Mg2PCl (space group P-6m2), S on the Cl site (S_Cl), 1 in 8 | HSE06 | theoretical widest DOS gap near the Fermi level EF: 2.095 eV | theoretical highest occupied to lowest unoccupied eigenvalue gap: 0.000 eV
ThTe3 (space group P21/m), nanosheet, 2 layers | r2SCAN+D3(BJ) | VBM depth below vacuum: 5.77 eV
zinc-blende Sn0.5Ge0.5 | revPBE | density of electronic states g(E) within roughly 0.4 eV on either side of the Fermi level: 0.087 states/eV per atom
1T-NiTe2 (space group P-3m1), (11-20)-oriented surface, 9.6 Å film | PET-OMat-S (machine-learned potential) | surface energy per unit area: 0.56 J/m^2